hybrid DFT (HSE06) predicts that the neutral germanium self-interstitial (Ge(i)) in Sn3GeO8 (Cm, no. 8) (36-atom cell) (remark: doubtful: the moment doesn't fit the electron count, so bands are partly filled on this k-mesh) has a calculated widest gap near the Fermi level of 2.287 eV, a calculated gap between filled and empty levels of 0.000 eV, a net spin moment of the cell of 0.750 μB and a largest spin moment on one atom of 0.384 μB. DFT (r2SCAN) gives FePt4Zn(110) surface (P4/mmm, no. 123) (3.9 Å film) a density of states within about 0.2 eV of the Fermi level of 0.792 states/eV per atom, a spin polarisation near the Fermi level of -23.83 % and a largest spin moment on one atom of 3.361 μB. DFT-PBEsol gives La8As2PNS3 (C2/m, no. 12) a density of states within about 0.4 eV of the Fermi level of 0.611 states/eV per atom and an energy of mixing from La8P3NS3 and La8As3NS3 in the R-3m structure of 1.597 meV/atom. rMS-RPBEl gives SrMgAu2Zn2 (P-3m1, no. 164) a density of states within about 0.2 eV of the Fermi level of 0.395 states/eV per atom. DFT-PBEsol predicts that YSc2AlInN5 (C2/m, no. 12) has an energy of mixing from YSc2In2N5 and YSc2Al2N5 in the C2/m structure of 12.47 meV/atom. hybrid DFT (HSE06) gives N substituting for O in Sr2Ti2AsSbOF2 (I4mm) (1 in 4) (remark: doubtful: the cell isn't fully relaxed) a density of states within about 0.4 eV of the Fermi level of 0.241 states/eV per atom. DFT (r2SCAN) gives a nanosheet of tungsten dichloride dioxide (Cc, no. 9) (3 layers) a mean electron effective mass of 0.52 electron masses. DFT (r2SCAN) predicts that IrPd2Sn4(11-20) surface (R-3m, no. 166) (10.5 Å film) has a density of states within about 0.2 eV of the Fermi level of 0.431 states/eV per atom. DFT-PBEsol gives L12-ordered AgCu3 a formation energy of 0.08 eV per atom. HSE03+SOC predicts that a (11-20)-oriented film of CaNiSi2 (about 8 Å thick (on the ordered crystal's own axes), with La for the outermost Ca) has a density of states within about 0.2 eV of the Fermi level of 0.345 states/eV per atom. hybrid DFT (HSE06) gives Ga4NP2Sb (P3m1, no. 156) a density of states within about 0.2 eV of the Fermi level of 0.064 states/eV per atom. DFT (r2SCAN) gives potassium incorporated on the barium sublattice (KBa) (next to 4 Cl and 2 Si) in Ba4SiCl4 (C2/m, no. 12) (1 in 12) (remark: doubtful) a substitution energy of 1.08 eV. r²SCAN+SOC gives a neutral W vacancy (site 2 of 3) in Ta2W5Mo (Pbam) (32-atom cell) a density of states within about 0.4 eV of the Fermi level of 0.510 states/eV per atom. DFT (r2SCAN) predicts that bismuth incorporated on the polonium sublattice (BiPo) (6-fold site) in RaPo3 (P4/mbm, no. 127) (1 in 24) has a lattice constant a of 8.455 Å, a lattice constant c of 4.521 Å, a mean distance from the doped site to its 2 nearest neighbours of 3.048 Å and a change in volume per atom of 0.098 %. MACE-MPA-0 (machine-learned potential) gives Fe2CoGe(110) surface (F-43m, no. 216) (4.0 Å film) a surface energy of 1.74 J/m². DFT-PBEsol predicts that a neutral Rb vacancy in FrRbSb3 (Fmmm) (30-atom cell, from the pure elements) has a formation energy of 1.99 eV. hybrid DFT (HSE06) predicts that Ni3Ge(100) surface (I4/mmm, no. 139) (9.0 Å film) (remark: doubtful: it includes the strain energy of another functional's geometry) has a surface energy of 1.95 J/m². BEEF-vdW gives Sc3Zn2Ga(11-20) surface (P-3m1, no. 164) (4.7 Å film) (remark: doubtful: it includes the strain energy of another functional's geometry) a surface energy of 1.33 J/m². DFT-PBEsol gives Ba3Zn2P4 (C2/m) a volume of 24.9 Å³ per atom. DFT (r2SCAN) predicts that cadmium incorporated on the indium sublattice (CdIn) (3-fold site) in Ba2AgIn2 (C2/m, no. 12) (1 in 12) has a substitution energy of 0.45 eV. r²SCAN+SOC gives the (0001) surface of Mg4IrCu2 (R-3m) (21.1 Å film) a surface energy of 0.90 J/m². PET-OMAD-S (machine-learned potential) gives SrPd2Bi (Pna2_1, no. 33) a shear modulus (Hill average) of 22.08 GPa, a Young's modulus (Hill average) of 60.24 GPa, a Poisson's ratio (Hill average) of 0.364, a longitudinal speed of sound in a polycrystal of 3.351 km/s, a transverse speed of sound in a polycrystal of 1.548 km/s and an elastic Debye temperature of 182.7 K. DFT-PBEsol predicts that a neutral indium-on-aluminum antisite defect (InAl) (site 2 of 4) in In2Al2N3P (Pm, no. 6) (32-atom cell, from the pure elements) has a formation energy of 2.73 eV. DFT-PBEsol gives Mn4Fe4PdPtNi2 (Cm, no. 8) (remark: doubtful) a net magnetic moment of 0.23 μB per atom. GW (G0W0 from r²SCAN) predicts that Sc2GaAlN4 (I-4, no. 82) has a calculated widest gap near the Fermi level of 3.965 eV and a calculated gap between filled and empty levels of 3.965 eV. DFT-PBEsol gives Nb5In2 (C2/m) an elastic Debye temperature of 318.3 K. r²SCAN+D3(BJ)-ATM gives WIrRhAl (I4/mmm, no. 139) a density of states within about 0.4 eV of the Fermi level of 0.288 states/eV per atom and an energy of mixing from WRh2Al and WIr2Al in the P4/mmm structure of -9.645 meV/atom. DFT-PBEsol gives Ti substituting for Al in Zr3AlC2 MAX phase (P63/mmc) (1 in 6) a density of states within about 0.4 eV of the Fermi level of 0.396 states/eV per atom. AM05 gives a neutral strontium-on-cesium antisite defect (SrCs) (14-fold site) in Cs2Sr2AsSb (P4mm, no. 99) (24-atom cell) (remark: doubtful) a calculated widest gap near the Fermi level of 0.756 eV. hybrid DFT (HSE06) gives rhombohedral polonium(0001) surface (12.6 Å film) a work function of 4.47 eV. PET-OMAD-S+D3(BJ) (machine-learned potential) predicts that SrInGeH (P3m1) has a bulk modulus of 47 GPa. hybrid DFT (HSE06) predicts that the (110) surface of Tl2TiCl2Br4 (C2/m) (11.5 Å film) has a calculated band gap of 2.80 eV.